At the PBEsol on HSE06 bands+SOC level, the magnesium hafnium nitride MgHfN₂ (R3̄m, No. 166) (-1% uniaxial deformation along [0001]) shows a one-third of the trace of the electron mobility tensor at 300 K of 288.8 cm² V⁻¹ s⁻¹, a μn (∥ stress, 300 K) of 277.8 cm² V⁻¹ s⁻¹, a μn (⊥ stress, avg., 300 K) of 294.3 cm² V⁻¹ s⁻¹, a directionally averaged hole mobility at 300 K of 60.27 cm² V⁻¹ s⁻¹, a 300 K mobility of holes in the loading direction of 77.67 cm² V⁻¹ s⁻¹ and an average hole mobility perpendicular to the stress at 300 K of 51.56 cm² V⁻¹ s⁻¹.
At the DFT-HSE06 level, Ru2CdAl3 (Cmmm) shows a calculated electronic band gap of 0.00 eV.
At the HSE12s level, the scandium silver sulfide ScAgS₂ (P4̄2₁m, No. 113) shows a harmonic average of the effective mass of holes over crystal directions of 0.563 mₑ, a modulus of rigidity (Hill average) of 35.15 GPa, a VRH Young's modulus of 91.07 GPa, a single-crystal elastic constant C11 of 115.2 GPa, a single-crystal elastic constant C12 of 46.18 GPa and a single-crystal elastic constant C13 of 56.67 GPa.
At the r²SCAN-L level, the scandium molybdenum nitride ScMoN₃ (Pmc2₁, No. 26) shows a volume of 11.9 Å³ per atom.
According to revTPSS, Al2SeS (P2/m) has a calculated smallest valence-to-conduction band gap at the same k-point of 1.861 eV.
According to AM05, intermetallic Hf₂Ir (I4/mcm, No. 140) has a ΔHf of -0.69 eV per atom.
According to MACE-MPA-0 (machine-learned potential), Pt2CuZn (P4/mmm) has a volume of 14.2 Å³ per atom.
At the SevenNet-0 (machine-learned potential) level, the barium iridium fluoride BaIrF₆ (R3̄m, No. 166) (remark: without LO-TO splitting) shows a highest-frequency Γ mode without LO–TO splitting of 571 1/cm.
At the GW (G0W0@r²SCAN) level, BaC₂N₂Se₂ (C2/c, No. 15) shows a calculated smallest valence-to-conduction band gap at the same k-point of 5.973 eV.
At the PET-OMat-S (machine-learned potential) level, intermetallic Ru₅Ni (P6̄m2, No. 187) shows a ΔHf of 0.05 eV per atom.
At the DFT-PBEsol level, Cs5HBr3F (Cm) shows a bulk modulus B of 11 GPa.
At the DFT-PBEsol level, ordered Ba₀.₇₅Ca₀.₂₅ (Pmm2, No. 25) (remark: doubtful) shows a ⟨vF⟩ of 1.980 10⁵ m/s.